Task: estimate the r²SCAN result for a rhodium-for-aluminum substitution (RhAl) in ordered In$_{0.25}$Al$_{0.75}$As (space group P-43m) (alloy with ordered site occupancies).
Answer: Q$_{Bader}$(Rh), q = +2 -0.02 e and Q$_{Bader}$(Rh), q = -2 -0.11 e